We ran rev-vdW-DF2 on Al–CH2CHCH2 bond cleavage in adsorbed Al(CH2CHCH2), giving Al* + CH2CHCH2*, on Al/Rh-terminated RhAl(110) and found that its Al-C bond length in the transition state (breaking bond) is 2.92 angstrom, its magnitude of the TS imaginary frequency with the slab atoms held fixed is 76 cm-1, its net atomic Bader charges summed over the adsorbate in the transition state is 0.28 e and its zero-point energy correction to the forward activation energy is -0.03 eV.

We ran rev-vdW-DF2 on the splitting of Al(CH3)F* into AlF* and CH3* on the Al3Ti(110) surface with aluminum as the outermost layer and found that its Al-C bond length in the transition state (breaking bond) is 2.66 angstrom, its magnitude of the TS imaginary frequency with the slab atoms held fixed is 38 cm-1, its net atomic Bader charges summed over the adsorbate in the transition state is -0.85 e and its zero-point energy correction to the forward activation energy is -0.01 eV.

We ran rev-vdW-DF2 on the reaction Al(C2H5)(dmap)* → Al(dmap)* + C2H5* on Al-terminated θ-CuAl2(001) (dmap: 1-dimethylamino-2-propoxide) and found that its Al-C bond length in the transition state (breaking bond) is 2.50 angstrom, its magnitude of the TS imaginary frequency with the slab atoms held fixed is 72 cm-1, its net atomic Bader charges summed over the adsorbate in the transition state is -0.54 e and its zero-point energy correction to the forward activation energy is -0.03 eV.

When decomposition of adsorbed Al(CH3)2F to adsorbed Al(CH3)F and adsorbed CH3 on the Rh(111) surface is calculated with rev-vdW-DF2, the Al-C bond length in the transition state (breaking bond) is 2.46 angstrom, the magnitude of the TS imaginary frequency with the slab atoms held fixed is 62 cm-1, the net atomic Bader charges summed over the adsorbate in the transition state is 0.77 e and the zero-point energy correction to the forward activation energy is -0.01 eV.

We ran rev-vdW-DF2 on the dissociation of adsorbed Al(CH3CH(CH2)CH3)2 into adsorbed Al(CH3CH(CH2)CH3) and CH3CH(CH2)CH3 on Al/Co-terminated CoAl(110) and found that its Al-C bond length in the transition state (breaking bond) is 2.47 angstrom, its magnitude of the TS imaginary frequency with the slab atoms held fixed is 71 cm-1, its net atomic Bader charges summed over the adsorbate in the transition state is 0.53 e and its zero-point energy correction to the forward activation energy is 0.03 eV.

When the reaction Al(acac)(CH3)* → Al(acac)* + CH3* on Mo(321) (acac: acetylacetonate) is calculated with rev-vdW-DF2, the Al-C bond length in the transition state (breaking bond) is 2.55 angstrom, the magnitude of the TS imaginary frequency with the slab atoms held fixed is 33 cm-1, the net atomic Bader charges summed over the adsorbate in the transition state is -0.58 e and the zero-point energy correction to the forward activation energy is -0.03 eV.

When Al(CH3)3Cl* → Al(CH3)2Cl* + CH3* on Al-terminated γ-TiAl(110) is calculated with rev-vdW-DF2, the Al-C bond length in the transition state (breaking bond) is 2.23 angstrom, the magnitude of the TS imaginary frequency with the slab atoms held fixed is 49 cm-1, the net atomic Bader charges summed over the adsorbate in the transition state is -0.99 e and the zero-point energy correction to the forward activation energy is 0.00 eV.

We ran rev-vdW-DF2 on the reaction Al(N(CH3)2)2(Cp)* → Al(N(CH3)2)2* + (Cp)* on Al/Ir-terminated IrAl(110) (remark: the barrier may be too low, as DFT didn't follow the whole path) and found that its Al-C bond length in the transition state (breaking bond) is 2.73 angstrom, its magnitude of the TS imaginary frequency with the slab atoms held fixed is 144 cm-1, its net atomic Bader charges summed over the adsorbate in the transition state is 0.26 e and its zero-point energy correction to the forward activation energy is -0.02 eV.

We ran rev-vdW-DF2 on the reaction Al(CH3)3* → Al(CH3)2* + CH3* on Al/Ni-terminated NiAl(110) precovered with 4.3 CO per nm² (0.94 nm² cell) and found that its Al-C bond length in the transition state (breaking bond) is 2.73 angstrom, its magnitude of the TS imaginary frequency with the slab atoms held fixed is 88 cm-1, its net atomic Bader charges summed over the adsorbate in the transition state is 0.18 e and its zero-point energy correction to the forward activation energy is -0.02 eV.

When the reaction Al(N(CH3)2)(Cp)* → Al(N(CH3)2)* + (Cp)* on Al-terminated Al3Ta(110) is calculated with rev-vdW-DF2, the Al-C bond length in the transition state (breaking bond) is 2.92 angstrom, the magnitude of the TS imaginary frequency with the slab atoms held fixed is 74 cm-1 and the zero-point energy correction to the forward activation energy is -0.04 eV.

When the conversion of adsorbed AlH(CH3)2F and adsorbed RuF4 into adsorbed Ru(CH3)F4 and adsorbed AlH(CH3)F on Al-terminated RuAl(100) is calculated with rev-vdW-DF2 (remark: the barrier may be too low, as DFT didn't follow the whole path), the Al-C bond length in the transition state (breaking bond) is 2.29 angstrom, the C···Ru distance in the TS geometry (bond making) is 2.27 angstrom, the magnitude of the TS imaginary frequency with the slab atoms held fixed is 249 cm-1, the net atomic Bader charges summed over the adsorbate in the transition state is -3.46 e and the zero-point energy correction to the forward activation energy is -0.01 eV.

We ran rev-vdW-DF2 on the elementary reaction Al(CH3CH(CH2)CH3)3(ad) → Al(CH3CH(CH2)CH3)2(ad) + CH3CH(CH2)CH3(ad) on Al3Sc(111) (Al/Sc-terminated) and found that its Al-C bond length in the transition state (breaking bond) is 2.71 angstrom, its magnitude of the TS imaginary frequency with the slab atoms held fixed is 78 cm-1, its net atomic Bader charges summed over the adsorbate in the transition state is -0.97 e and its zero-point energy correction to the forward activation energy is 0.01 eV.